First-principles data

## Sn5ZnO6 (Pm)
PBE+D3(BJ) results
computed minimum direct band gap: 1.675 eV